According to r²SCAN, Ni5Al6 (space group P-3m1) has a ρ$_{calc}$ of 5.47 g/cm3, a decomposition energy (negative if stable) of 18 meV per atom, an E$_{coh}$ of 4.72 eV/atom and a Fermi-level density of states of 0.41 per eV per atom. According to r²SCAN, tetragonal FeAl$_{2}$B$_{2}$ (space group P4/mbm) has an atomic volume of 9.5 Å^3/atom.